crystal, space group, functional, volume [Å³/atom]
Cu16B16OSe31, P2, r2SCANh, 16.8
HfTa2Fe2CuInSb2, Imm2, DFT (r2SCAN), 18.0
Zr6Ge2Si9P, Cmcm, DFT (r2SCAN), 17.1
KPbBiTeO6, R3, DFT (r2SCAN), 16.2
KBaB6Se, C2221, DFT (r2SCAN), 16.0
Sr4Pb3Cu2S8, C2/m, DFT (r2SCAN), 25.0
CsIr4Al3Ge, P4/nmm, DFT (r2SCAN), 18.4
Mg2Sc2Sn2O9, Pbcn, hybrid DFT (HSE06), 11.5
PrNiB, P4/nmm, MS2, 17.3
GaAl3N4, Pmn21, r2SCAN+rVV10, 10.6
Ba2Sr2Ni8CrV7O32, P1, r2SCAN+U, 12.0
Mg2SnTe4, I-4, r2SCAN+rVV10, 34.6
ScTiPd2, Fm-3m, DFT (r2SCAN), 16.8
SnSb2O6(OH)2, C2/m, r2SCAN+rVV10, 10.6
Be10AlCl3F20, C2, DFT (r2SCAN), 15.2
Al2SbAs, P-4m2, r2SCAN+rVV10, 25.8